Computed values

CuAl2 (I4/mcm), randomly placed Mg atoms on Al sites, 6.2 per 100 lattice sites, or 9% of the Al sites, atoms at rest, averaged over directions
functional: r2SCAN + Kubo-Greenwood on PBEsol geometries
residual resistivity: 12.4 μΩ cm
residual resistivity per defect concentration: 2.0 μΩ cm per % of sites

hexagonal ruthenium metal (Ru) (P63/mmc), randomly distributed Nb_Ru substitutional defects, 6.2 defects per 100 lattice sites, static lattice, directionally averaged
functional: r2SCAN + Kubo-Greenwood on PBEsol geometries
residual resistivity: 16.4 μΩ cm
residual resistivity per defect concentration: 2.6 μΩ cm per % of sites

Ru-Al compound Ru$_2$Al$_3$ (No. 139), random distribution of Cl on the Al sublattice, 10% of Al sites, equivalent to 6.0 per 100 total lattice sites, no thermal vibrations, isotropic average
functional: r2SCAN + Kubo-Greenwood on PBEsol geometries
residual resistivity: 264 μΩ cm
residual resistivity per defect concentration: 44 μΩ cm per % of sites

cubic iridium (Ir) (Fm-3m), randomly distributed Nb_Ir substitutional defects, 5.8 defects per 100 lattice sites, static lattice, directionally averaged
functional: PBEsol + Kubo-Greenwood
remark: spin-orbit coupling, which is left out, would probably raise it
residual resistivity: 16.0 μΩ cm
residual resistivity per defect concentration: 2.8 μΩ cm per % of sites

cubic nickel monoaluminide (NiAl) (Pm-3m), randomly distributed Ru_Ni substitutional defects, concentration 24% on the nickel sublattice, 11.8 per 100 sites overall, frozen ions, orientationally averaged
functional: r2SCAN + Kubo-Greenwood on PBEsol geometries
residual resistivity: 48.6 μΩ cm
residual resistivity per defect concentration: 4.1 μΩ cm per % of sites

orthorhombic titanium disilicide (TiSi2) (Cmcm), randomly distributed O interstitials, 3.0 per 100 lattice sites, begun on the site that a later DFT search found, atoms at rest, averaged over directions
functional: r2SCAN + Kubo-Greenwood on PBEsol geometries
remark: not checked against measurements; the extrapolation to zero broadening is over 20% unsure
residual resistivity: 73.0 μΩ cm
residual resistivity per defect concentration: 24 μΩ cm per % of sites